We ran HSE on oxygen vacancy with incorporated fluorine near the interface between amorphous HfO₂ and the amorphous In₂O₃ beneath it (1.3 Å into the amorphous In2O3 from interface 1) (remark: one site in one model; a nearby site is lower; a lower state of another sort isn't counted; a lower structure may be missing; not checked against measurements) and found that its reaction energy for defect passivation using F₂ molecules as source or sink of atoms, Fermi level at the middle of the amorphous In₂O₃ band gap (exothermic negative) is -2.52 eV and its passivation reaction energy at the midgap Fermi level of amorphous In₂O₃, HF consumed and 1/2 H₂ formed (negative if exothermic) is 0.38 eV.

When an O atom (bonded to 1 In, 1 Ga and 1 Zn; 3.56 Å from the defect) at interstitial H (charge +1; as a hydroxyl; nearest metals In at 2.6 Å, In at 2.7 Å, In at 2.7 Å, Zn at 2.9 Å and Ga at 3.0 Å) in amorphous indium gallium zinc oxide with an atomic ratio of In:Ga:Zn = 3:1:2 is calculated with HSE06 on r2SCAN geometries (remark: such values missed their lab check; a learned potential made the glass; the structure isn't a minimum in HSE06), the electric quadrupole coupling constant C_Q of the O-17 nucleus is 4.14 MHz.